r²SCAN, averaged at 300 K gives LuCuS2 [Pnma] a mean hole mass of 1.14 mₑ.
r2SCAN meta-GGA gives hexagonal CaHgGe [P63/mmc, No. 194] a share of sunlight that a flat surface absorbs of 44 %, a plasmonic quality −ε1/ε2 at 633 nm of 0.00, a reflectance at 633 nm of 54 % and a transmittance of daylight through a film 10 nm thick of 16 %.
r2SCAN meta-GGA gives tetragonal TiNb2O3 [P4/mmm, No. 123] a volume of 12.1 Å³ per atom.
r²SCAN+rVV10 predicts that hexagonal Ba2SnCl6 [P-62m, No. 189] has a calculated band gap of 3.57 eV.
DFT (PBEsol) gives tetragonal W4CrSiB2 [I4/mcm, No. 140] a volume of 11.9 Å³ per atom.
r2SCAN meta-GGA gives rhombohedral K7Nb6SbO21 [R-3m, No. 166] a volume of 12.7 Å³ per atom.
r2SCAN meta-GGA predicts that orthorhombic CaGeO3 perovskite (remark: without LO-TO splitting) has a highest zone-center phonon of 794 cm⁻¹.
DFT (PBEsol) gives antiperovskite La3InN [Pm-3m] a mean linear thermal expansion at 300 K in the full quasi-harmonic approximation by PBEsol of 8.7 10⁻⁶/K and a share of the positive part of the expansion at 300 K that modes with a negative Grüneisen parameter cancel, by PBEsol of 0.0 %.